Simulation summary

[r2SCAN] orthorhombic Au₅Ru₃ in Pmn2₁: net magnetization = 0.00 μ_B/atom